DFT results

Q: What does rSCAN give for AsBaPRh₂ (I4mm, No. 107)?
A: The average DOS within approximately ±0.2 eV of the Fermi level is 0.683 states/eV per atom.

Task: estimate the DFT-PBEsol result for Mg2V4CN (P-3m1).
Answer: average DOS within approximately ±0.2 eV of the Fermi level 0.583 states/eV per atom, shear modulus (VRH average) 97.10 GPa, modulus of elasticity (Hill average) 233.3 GPa, single-crystal elastic constant C11 298.4 GPa, single-crystal elastic constant C12 58.58 GPa and single-crystal elastic constant C13 58.45 GPa

Task: estimate the DFT (LDA) result for BCoLaN (P4/nmm, No. 129) (remark: doubtful: the average over energy may be far from the value at the Fermi level itself, and can even change the other way).
Answer: average DOS within approximately ±0.2 eV of the Fermi level 0.270 states/eV per atom

Q: What does SCAN give for AgLaMg₄ (P4/mmm, No. 123) (lattice parameters set to Mg₄ScAg values)?
A: The average DOS within approximately ±0.2 eV of the Fermi level is 0.513 states/eV per atom.

Task: estimate the mBEEF result for YCu3P (I4mm).
Answer: average DOS within approximately ±0.2 eV of the Fermi level 0.340 states/eV per atom

Task: estimate the DFT-r2SCAN result for Cu2STe (P-4m2).
Answer: average DOS within approximately ±0.2 eV of the Fermi level 0.583 states/eV per atom and Fermi-surface average of vF 4.939 10⁵ m/s

Task: estimate the DFT-PBEsol result for Hf₂PtSi₂ (Immm, No. 71).
Answer: average DOS within approximately ±0.2 eV of the Fermi level 0.495 states/eV per atom, shear modulus (VRH average) 103.8 GPa, modulus of elasticity (Hill average) 262.6 GPa, Hill-averaged Poisson ratio 0.264, longitudinal sound velocity vl (polycrystalline) 5.103 km s⁻¹ and shear sound speed (polycrystalline) 2.888 km s⁻¹

Q: What does DFT-PBEsol give for GaInTiZn (Pmmm, No. 47)?
A: The average DOS within approximately ±0.2 eV of the Fermi level is 0.312 states/eV per atom, the Fermi-surface average of vF is 6.377 10⁵ m/s, the shear modulus (VRH average) is 64.93 GPa, the modulus of elasticity (Hill average) is 161.5 GPa, the polarization-averaged intraband plasma energy is 4.907 eV and the direction-averaged ρλ is 14.97 10⁻¹⁶ Ω m².

Q: What does HISS+SOC give for AgPdTi₄ (Cmmm, No. 65)?
A: The average DOS within approximately ±0.2 eV of the Fermi level is 0.382 states/eV per atom.

Q: What does DFT-r2SCAN give for V3Al (Cmmm)?
A: The average DOS within approximately ±0.2 eV of the Fermi level is 1.154 states/eV per atom, the Fermi-surface average of vF is 2.780 10⁵ m/s, the polarization-averaged intraband plasma energy is 4.910 eV and the direction-averaged ρλ is 7.300 10⁻¹⁶ Ω m².

Q: What does TM give for AuPdS₄V₂ (P-3m1, No. 164)?
A: The average DOS within approximately ±0.2 eV of the Fermi level is 0.416 states/eV per atom.

Q: What does DFT-PBEsol give for CuNiYZn (R3m, No. 160)?
A: The average DOS within approximately ±0.2 eV of the Fermi level is 0.564 states/eV per atom and the Fermi-surface average of vF is 5.155 10⁵ m/s.

Task: estimate the DFT-HSE06 result for GaNiZn (P4₂/mmc, No. 131).
Answer: average DOS within approximately ±0.2 eV of the Fermi level 0.270 states/eV per atom

Task: estimate the r²SCAN+rVV10 result for BaCrF₆ (R-3m, No. 166) ((0001) in-plane biaxial strain of +0.5%) (remark: doubtful: the run may have ended in a false, metastable or unconverged electronic or spin state).
Answer: average DOS within approximately ±0.2 eV of the Fermi level 0.632 states/eV per atom and spin polarization near EF 100 %

Task: estimate the DFT-HSE06 result for NScZr (P-6m2, No. 187).
Answer: average DOS within approximately ±0.2 eV of the Fermi level 0.219 states/eV per atom

Task: estimate the AM05 result for IrRhSiZn (F-43m, No. 216).
Answer: average DOS within approximately ±0.2 eV of the Fermi level 0.460 states/eV per atom and Fermi-surface average of vF 3.965 10⁵ m/s